First-principles data

Crystal & Symmetry & Case & Method & Remark & Result \\
\hline
Ca$_3$TeC$_3$ & P$\bar{6}$m2 & - & DFT (r2SCAN) & - & strong-absorption edge at α = 10 × 10⁴ cm⁻¹ 2.229 eV; reflectance at 589 nm 28.15 %; n at 589 nm 3.257; n at 193 nm 1.842; extinction coefficient k at 193 nm 1.731 \\
V2W2S5Se3 & P3m1 & - & rev-vdW-DF2 & doubtful: it includes the strain energy of another functional's geometry & E$_{form}$ -0.85 eV/atom \\
GaSnF$_5$ & C2/c & Sn-site Bi, 1 in 4 & DFT (PBEsol) & - & unit cell dimension a 8.593 angstrom; b lattice parameter 6.957 angstrom; lattice parameter c 7.404 angstrom; average bond length at the dopant site (4 nearest neighbors) 2.294 angstrom; relative variation of the volume per atom -2.014 % \\
HfSr$_2$Te$_4$ & Pbam & - & N12-SX & - & theoretical min. direct gap 1.037 eV \\
Al2SSe2 & I41md & As substituting for S, 1 in 6 & DFT (LDA) & doubtful: it includes the strain energy of another functional's geometry & substitution energy 2.62 eV \\
Nb$_3$TaHf$_3$C$_7$ & Cm & neutral missing Hf atom (site 3 of 3), 42-atom cell & rVV10 & - & D(E) averaged from about 0.4 eV below to about 0.4 eV above E$_F$ 0.265 states/eV per atom \\
InAuPtSr & R3m & In-site Sn, 1 in 8 & r²SCAN+SOC & doubtful: the average over energy may be far from the value at the Fermi level itself, and can even change the other way & D(E) averaged from about 0.4 eV below to about 0.4 eV above E$_F$ 0.395 states/eV per atom \\
InCuAu (100) surface & I4mm & 8.5 Å film & MS-B86bl & doubtful: it includes the strain energy of another functional's geometry & surface energy σ 0.90 J/m2 \\
LaTlSSe & R3m & - & SevenNet-0 (machine-learned potential) & - & E$_{form}$ -1.51 eV/atom \\
NiCo$_2$Fe$_2$ & I4mm & - & PET-OMat-S (machine-learned potential) & without LO-TO splitting & highest phonon wavenumber at q = 0 (without LO–TO splitting) 284 cm^-1 \\
MgCa$_2$Ba & - & (110)-oriented film, about 12 Å thick (on the ordered crystal's own axes), with La for the outermost Ca & DFT (PBEsol) & doubtful & D(E) averaged from about 0.2 eV below to about 0.2 eV above E$_F$ 1.472 states/eV per atom \\
TmAl3B4O12 & R32 & N substituting for O (site 1 of 3), 1 in 24 & r²SCAN+SOC & doubtful & total spin moment m$_s$ of the cell 4.774 μ_B; largest on-site spin moment 1.817 μ_B; magnitude of the largest atomic orbital magnetic moment 0.986 μ_B \\